Calculated properties

Pd5InAl2 (space group I4/mmm, No. 139) was studied in DFT (r2SCAN), where its bulk modulus equals 159 GPa.
Mn5Co6Si (space group Immm) was studied in DFT (r2SCAN), where its bulk modulus equals 215 GPa.
Ce2MgNi2 (space group P4/mbm, No. 127) was studied in r²SCAN+rVV10, where its bulk modulus equals 71 GPa.
Within r²SCAN+rVV10, GdCl2 (space group P63/mmc, No. 194) is found to have a bulk modulus of 27 GPa.